{"compound": "clean α-quartz SiO2(0001) with its dangling bonds closed by Si-O-Si linkages", "system": "reaction BCl3 → BCl2* + Cl* (dissociative adsorption), calculated in a cell of 1.44 square nanometers", "method": "HSE06-D3(BJ)//r²SCAN+rVV10", "remark": "may be largely strain; one edge is a state of the slab's back", "calculated post-reaction bandgap of the thin slab with surface states included and the products still adsorbed [eV]": 6.51}
{"compound": "Si(100)-(2×1), with one F on each dimer atom", "system": "etch step (*Si)2(*SiF)CF → the surface without it + CF2(g) (CF2 leaving, with its neighbour's F; C in place of the reacting Si atom), 1.18 nm² cell", "method": "r²SCAN+rVV10", "remark": "its k-points omit Γ, so the gap may be too wide; the saddle covers only part of the step", "calculated E_g of the thin slab at the TS, surface states included [eV]": 0.53}
{"compound": "β-Si3N4(0001) with 6.0 NH2 and 6.0 NH per nm²", "system": "etch step (*N)2(*NH)GeF + HCl(g) → (*N)2GeClF···*NH2 (HCl adding across the Ge-N back bond (to *NH); Ge in place of the reacting Si atom), 1.50 nm² cell", "method": "HSE06-D3(BJ)//r²SCAN+rVV10", "calculated band gap of the thin slab before the reaction step, including surface states [eV]": 4.38, "vacuum-referenced highest occupied eigenvalue of the slab prior to the step [eV]": -5.09, "pre-reaction lowest unoccupied energy level of the slab with respect to vacuum [eV]": -0.70, "calculated bandgap of the thin slab with surface states in the adsorbed-product configuration [eV]": 4.51}
{"compound": "(2×1)-reconstructed Si0.5Ge0.5(100) surface with each dimer atom terminated by one hydrogen atom", "system": "etch step (*Ge)2(*GeH)SiH + H(g) → (*Ge)(*GeH)SiH2 + *Ge• (H• breaking the Si-Ge back bond, from the Si side), at a site with one Si that starts bonded to H at 1.49, Ge at 2.38, Ge at 2.39 and Ge at 2.45 Å, whose 2.39 Å bond breaks, 1.22 nm² cell", "method": "HSE06-D3(BJ)//r²SCAN+rVV10", "remark": "its k-points omit Γ, so the gap may be too wide; one random arrangement of the alloy", "calculated band gap of the thin slab before the reaction step, including surface states [eV]": 2.07, "vacuum-referenced highest occupied eigenvalue of the slab prior to the step [eV]": -5.27, "pre-reaction lowest unoccupied energy level of the slab with respect to vacuum [eV]": -3.20, "calculated bandgap of the thin slab with surface states in the adsorbed-product configuration [eV]": 0.96}
{"compound": "Ge(111):H (1 H per top Ge)", "system": "etch step (*Ge)3GeF + F2(g) → (*Ge)2GeF2 + *GeF (F2 breaking the Ge-Ge back bond), computational cell spanning 1.25 nm² in the surface plane", "method": "HSE06-D3(BJ)//r²SCAN+rVV10", "remark": "its k-points omit Γ, so the gap may be too wide", "calculated band gap of the thin slab before the reaction step, including surface states [eV]": 1.82, "vacuum-referenced highest occupied eigenvalue of the slab prior to the step [eV]": -5.17, "pre-reaction lowest unoccupied energy level of the slab with respect to vacuum [eV]": -3.36, "calculated gap between the highest occupied and lowest unoccupied levels of the thin slab, surface states included, after the step and loss of any gaseous product [eV]": 1.95, "highest occupied energy level of the slab relative to vacuum after the reaction step and removal of any gaseous product [eV]": -5.41, "E_LUMO of the reacted slab (E_vac = 0, any gas product removed) [eV]": -3.46}
{"compound": "AlN(0001) surface with three quarters of its outermost Al atoms capped by NH2 and the remainder by NH3", "system": "etch step *Al + *NH2 + HF(g) + H2O(g) → *Al-F + H2O(g) + NH3(g) (HF turning NH2 into NH3, with H2O as the proton's relay), computational cell spanning 1.00 nm² in the surface plane", "method": "HSE06-D3(BJ)//r²SCAN+rVV10", "remark": "one edge is a state of the slab's back; the polar slab has an unscreened field", "calculated band gap of the thin slab before the reaction step, including surface states [eV]": 3.42, "vacuum-referenced highest occupied eigenvalue of the slab prior to the step [eV]": -5.89, "pre-reaction lowest unoccupied energy level of the slab with respect to vacuum [eV]": -2.47, "calculated gap between the highest occupied and lowest unoccupied levels of the thin slab, surface states included, after the step and loss of any gaseous product [eV]": 3.25, "highest occupied energy level of the slab relative to vacuum after the reaction step and removal of any gaseous product [eV]": -6.06, "E_LUMO of the reacted slab (E_vac = 0, any gas product removed) [eV]": -2.81}
{"compound": "H-covered Si(110)", "system": "neutral In atom on Si's site, 1.25 nm² cell", "method": "HSE06-D3(BJ)//r²SCAN+rVV10", "remark": "its electronic state is in doubt; its k-points omit Γ, so the gap may be too wide", "calculated gap of the thin slab with its surface states (with In in the third atomic layer) [eV]": 0.22, "highest occupied level of the slab (with In in the third atomic layer, relative to vacuum) [eV]": -5.21, "lowest unoccupied level of the slab (with In in the third atomic layer, relative to vacuum) [eV]": -4.99, "calculated gap of the thin slab with its surface states (with In in the fourth atomic layer) [eV]": 0.20, "highest occupied level of the slab (with In in the fourth atomic layer, relative to vacuum) [eV]": -5.15, "lowest unoccupied level of the slab (with In in the fourth atomic layer, relative to vacuum) [eV]": -4.95}